{"formula": "RbClF", "sg": "I4/mmm, tetragonal", "xc": "r2SCAN", "volume [Å³ per atom]": 24.7}
{"formula": "TaCo2In", "sg": "Fm-3m, cubic", "xc": "r2SCAN", "volume [Å³ per atom]": 14.3}
{"formula": "CoIn4", "sg": "I4/mmm, tetragonal", "xc": "AM05", "volume [Å³ per atom]": 22.3}
{"formula": "Y2Co2Cu", "sg": "Immm", "xc": "PBEsol", "volume [Å³ per atom]": 17.0}